Calculated properties

Compound & Symmetry & Case & Functional & Remark & Result \\
\hline
interstitial O near the interface of SiO2 on the polar faces of 4H-SiC & - & 5.0 Å into the amorphous SiO2 from interface 2, the C face, (000-1), of 4H-SiC against SiO2, bonded to 2 Si at charge 0, bonded to 2 Si at charge -2, Fermi level at the VBM of 4H-SiC, against O2 molecules & HISS & one site in one model; includes a wider rearrangement of the stack; the defect moves or rebonds away from this site; not converged with the cell's size; its depth differs with its charge; not checked against measurements & formation energy (charge -2) 6.19 eV \\
Al1 N1 & - & Sc-on-Al substitution adjacent to a Ti-on-Al substitution, charge -1, spin 1, about Cs symmetry, nucleus: Ti with 4 N at 2.03 to 2.22 Å, part of the defect and with the most spin & HSE06 & transition-metal guests' couplings missed their lab check; much of the isotropic part may be the PAW potential's error; the orbital term is left out, and may be large & principal ⁴⁷Ti hyperfine value (smallest in size) 14.3 MHz; principal ⁴⁷Ti hyperfine value (middle in size) 28.1 MHz; principal ⁴⁷Ti hyperfine value (largest in size) 29.5 MHz; core-polarization part of the isotropic ⁴⁷Ti hyperfine coupling 40.2 MHz \\
(0001) surface of β-Si3N4 with NH2 and NH coverages of 6.0 and 6.0 nm⁻² & - & C atom (in C5H4F3O2, which has no bond to the surface; bonded to 3 F and C) of reacted trifluoroacetylacetone (enol) (split into C5H4F3O2 (with no bond to the surface) and H (on N)), 0.67 nm⁻² coverage & PBEsol ΔSCF on r2SCAN+rVV10 geometries & not checked against measurements; other products may be lower; less sure, as electrons probably drifted into a level that the hole pulls down & core-level C 1s binding-energy shift (relative to C bonded to 3 F and C in gaseous Htfac) -2.18 eV \\
amorphous In-Zn oxide (In:Zn = 1:2) & - & Zn atom (with a share of the trapped electrons; neighbours O at 1.94, 2.03 and 2.03 Å; nearest metal Zn at 2.47 Å; 1.72 Å from the defect) at an O vacancy (charge 0; the missing O was bonded to 5 Zn; nearest metals Zn at 1.7 Å, Zn at 1.8 Å, Zn at 2.0 Å, Zn at 2.1 Å and Zn at 2.5 Å) & LAK on r2SCAN geometries & such values missed their lab check; a learned potential made the glass; it may ionize in a larger cell & quadrupole coupling C_Q of ⁶⁷Zn -12.3 MHz; field-gradient asymmetry η 0.75 \\
S-for-Cu substitution at the metastable form of the commensurate interface of Al-terminated θ-phase CuAl2(001) with Ta-terminated WC-structured TaN(0001) & - & areal solute density 1/1.08 nm⁻², commensurate 3:15 surface cells, θ = 15°, ε(TaN) = 0.1%, -3.7% & PBEsol & not checked against measurements; an idealized interface, with no sites tried inside the TaN; the clean interface may be only metastable & segregation energy from its most stable form, off the lattice sites beside an empty Cu site, in bulk CuAl2 (negative if bound) (most stable site) -1.95 eV \\
cubic BAs & - & As-on-B antisite defect adjacent to a C-on-As substitution, most favourable atomic arrangement for each defect charge & DD-r2SCAN & not checked against measurements & relaxation volume (charge -1, Fermi level at the valence band top) 1.2 Å³; relaxation volume (charge -1, Fermi level at the conduction band bottom) 2.2 Å³; slope of the formation energy with tensile biaxial strain in the (001) plane (charge -1, Fermi level at the valence band top) -16 meV/%; slope of the formation energy with tensile strain under uniaxial stress along [110] (charge -1, Fermi level at the valence band top, minimum over orientations) -67 meV/%; slope of the formation energy with tensile strain under uniaxial stress along [110] (charge -1, Fermi level at the valence band top, maximum over orientations) 51 meV/% \\
isolated neutral Hf–Hg atom pair & - & lowest-energy state found, classical scattering from the repulsive branch, as a function of c.m. collision energy & scalar-relativistic CCSD(T) & not checked against measurements & momentum-transfer cross section (at 100 eV) 5.66 Å²; momentum-transfer cross section (at 300 eV) 3.71 Å² \\
SiHI2 on Si-terminated C54 TiSi2(111) with preadsorbed N(CH3)2 (3.7 nm⁻²) & - & lateral cell area: 1.36 nm² & RPBE//rev-vdW-DF2 & the same calculation in rev-vdW-DF2 missed its lab check on clean surfaces; the layer rearranges into a higher form than its reference, and a lower one may exist & formation energy (against HI(g), SiH4(g) and H2(g)) 0.01 eV; change in adsorption energy from the clean surface (positive if weaker) 1.48 eV \\
SiO2 on Si0.75Ge0.25(110) strained to Si & - & O atom (bonded to 2 Si at 1.60 Å with an angle of 122°; 4.0 Å from the defect's centre; 2.6 Å into the amorphous SiO2 from the interface) at a Si dangling bond (backed by three Si, a centre of the Pb family) with N in place of the Si (charge 0; 1.2 Å into the Si0.75Ge0.25 from the interface) in a stack & PBEsol ΔSCF on HSE06 geometries & atoms' shifts narrowly missed their lab check; one small model of the interface & core-level O 1s binding-energy shift (relative to the same atom without the defect) -0.10 eV; initial-state part of the O 1s shift (relative to the same atom without the defect) -0.28 eV; final-state (screening) part of the O 1s shift (relative to the same atom without the defect) 0.18 eV \\
O penetration into Cu(111) & - & O coverage 5.9 nm⁻² (3 per cell), least strongly bound atom, lowest-energy adsorption site → lowest-energy subsurface site (depth ≤ 2.15 Å), others stay on the surface & r2SCAN+rVV10 on rescaled rev-vdW-DF2 geometries & not checked against measurements; the saddle leads to a state with another adatom moved & overall barrier (without zero-point energy) 1.14 eV \\
a free-standing (-111) film of 5 cation layers cut from monoclinic (P21/c) ZrO2 & - & with 6 H2O taken up on each face per 44 Å² cell & r2SCAN+rVV10 & not checked against measurements & surface stress along the cell's 6.76 Å edge (positive if tensile) 1.64 N/m; surface stress perpendicular to the cell's 6.76 Å edge (positive if tensile) 1.08 N/m; magnitude of the shear surface stress along the cell's 6.76 Å edge 0.27 N/m \\
Al3 Os2 & I4/mmm & - & PBEsol on rescaled r2SCAN geometries & not checked against measurements & bulk ballistic conductance per area at 300 K (along [110]) 0.579 ×10¹⁵ S/m² \\